Computed values

Task: estimate the PBE0 result for a neutral Ag vacancy (site 2 of 2) in Sc3PdAg3O8 (C2/m) (calculated in a cell of 30 atoms).
Answer: computed energy gap between occupied and unoccupied states 0.000 eV, net μ_spin per cell 1 Bohr magnetons and largest atomic spin magnetic moment 0.165 Bohr magnetons

Task: estimate the GGA-PBEsol result for a neutral Si vacancy (site 3 of 8) in Sn3GeSi8 (P3m1) (48-atom cell).
Answer: computed energy gap between occupied and unoccupied states 0.000 eV

Task: estimate the rev-vdW-DF2 result for substitutional Rh on the Mg site in antifluorite Mg2Ge (Fm-3m) (dopant: Rh, 12.5%).
Answer: computed energy gap between occupied and unoccupied states 0.000 eV

Q: What does HSE give for substitutional Ge on the Ta site in Ta3Al2C (P4132) (1/12 substitution)?
A: The computed energy gap between occupied and unoccupied states is 0.000 eV.